DFT results

We ran RPBE//r2SCAN+rVV10 on the reaction HfBr* + Cl* + HBr(g) → HfBr2* + HCl(g) at a top Hf atom (originally bonded to 4 O and 3 Cl) on chlorinated m-HfO2(-111), Cl areal density 9.2 × 10¹⁴ cm⁻² (1.31 nm² cell) (remark: not checked against measurements; includes the strain of a crowded layer; may include a rearrangement of the surface) and found that its ligand uptake energy (negative = exothermic) is 0.08 eV. When the reaction Al* + CH3SH(g) → Al(SCH3)* + H* (on O) at a top Al atom (originally bonded to 3 O) on clean α-Al2O3(0001) (1.37 nm² cell) is calculated with rev-vdW-DF2//r2SCAN+rVV10 (remark: not checked against measurements), the ligand uptake energy (negative = exothermic) is -1.42 eV.